First-principles data

Calculations on Si2GeSn (Pmm2) with DFT-r2SCAN yield a minimum optical phonon frequency ω_min at the Γ point (imaginary modes negative) of 44.39 cm⁻¹.
With DFT-PBEsol, we obtain for Mn6InGaC2 (Fm-3m) (-2% strain applied along the [001] axis) a minimum optical phonon frequency ω_min at the Γ point (imaginary modes negative) of 105.5 cm⁻¹.
Calculations on GaB3As2BiSb (Cm) with DFT-r2SCAN yield a minimum optical phonon frequency ω_min at the Γ point (imaginary modes negative) of 54.36 cm⁻¹.
With DFT-PBEsol, we obtain for Hg2Zn4S5Se (R3m) a minimum optical phonon frequency ω_min at the Γ point (imaginary modes negative) of 21.79 cm⁻¹.
With DFT-HSE06, we obtain for K2ZnPbO4 (P2/m) (lattice fixed to that of K2CdPbO4) a minimum optical phonon frequency ω_min at the Γ point (imaginary modes negative) of 34.58 cm⁻¹.
Calculations on LuSb2O4Cl (P4/mmm) (biaxial ε∥ = +0.8%, (100) plane) with DFT-PBEsol yield a minimum optical phonon frequency ω_min at the Γ point (imaginary modes negative) of 70.29 cm⁻¹, an average high-frequency dielectric constant of 6.221 and a directionally averaged long-wavelength refractive index of 2.494.
Calculations on CsAgHfF6 (P312) (sheared by +2.25% between the [1-100] and [11-20] axes) with PET-OMat-S (machine-learned potential) yield a minimum optical phonon frequency ω_min at the Γ point (imaginary modes negative) of 29.65 cm⁻¹.
With r2SCAN+D3(BJ)-ATM, we obtain for HgHfCl6 (R-3) (+4.5% strain applied along the [0001] axis) a minimum optical phonon frequency ω_min at the Γ point (imaginary modes negative) of 45.58 cm⁻¹, an average high-frequency dielectric constant of 4.128, a directionally averaged long-wavelength refractive index of 2.032 and an optical birefringence (extraordinary minus ordinary) of 0.083.